crystal, system, method, remark, net spin magnetization summed over all Al sites [electrons], net spin magnetization summed over all Ir sites [electrons], net spin magnetization summed over all O sites [electrons]
alpha-Al2O3, "Ir_{Al} defect, -2 charge state, S = 1, near-C3 symmetry", DD-PBE0 on HSE06 geometries, this charge is never the stable one, 0.01, 1.56, 0.43